compound & case & functional & remark & O(surface)-W(adsorbate) bond distance [angstrom] & H···A distance as acceptor A in O–H···A [angstrom] \\
\hline
OH-terminated MgO(111) with a bridging OH density of 13.1 nm⁻² & surface O atom (bonded to W of the adsorbate; accepting an H bond from O; 2.6 Å above the adsorbate-free surface's top heavy atom) beside reacted WF6 (split into F5OW (with O from the slab, with no bond to the surface) and F (on Mg)), surface coverage 1.09 nm⁻² & r²SCAN+rVV10 & other products may be lower & 1.73 & 1.62 \\